Task: estimate the a search for surface states (r2SCAN) result for Zn2SiO4-III (Pnma) (face: (1 0 0)).
Answer: calculated total extent of surface states into the band gap 0.43 eV, calculated extension of filled surface states into the gap from the valence band edge 0.43 eV and calculated intrusion of empty surface bands into the bulk gap 0.00 eV

Task: estimate the r²SCAN result for ordered Mg0.5Cd0.5SiP2 (I-42m, #121).
Answer: total magnetic moment per atom 0.00 μ_B/atom